Simulation summary

ZrGeSi4N8 (Pm)
functional: PBE
V/N: 12.0 Å³/atom